First-principles data

formula  space group  system  functional  shear elastic modulus [GPa]  Young's modulus E [GPa]
Sc5ZrC4  #12  -  r2SCAN meta-GGA  86  207
TiCl2F  #71  -  r2SCAN+U+rVV10  23  56
Ba2Cd2Bi3  #12  -  r2SCAN+rVV10  20  50
MgTaOs2  Fm-3m  -  r2SCAN meta-GGA  109  284
Pd3Bi2Se2  #12  without spin polarization  r2SCAN+rVV10  14.1  39.5
ordered V5Ge1.5Si1.5  #42  -  r2SCAN meta-GGA  123  292
CuPS  #62  -  r2SCAN+rVV10  44  114
antiperovskite Yb3PbO  -  -  r2SCAN meta-GGA  49  118
LiCa2CuN2  P42/mnm  -  r2SCAN meta-GGA  45  115
MgZr5Ru6  #164  -  r2SCAN meta-GGA  85  222
PbBiO2I  #107  -  r2SCAN meta-GGA  26  65
HgTl5Te2  #55  -  r2SCAN meta-GGA  10  26
Sc7Ga2Te2  #44  -  DFT (PBEsol)  41  104
La4Bi2Te  #139  -  r2SCAN+rVV10  30  77
GeS  #63  -  r2SCAN+rVV10  20  49
InSbTe3  #10  -  r2SCAN+rVV10  15  39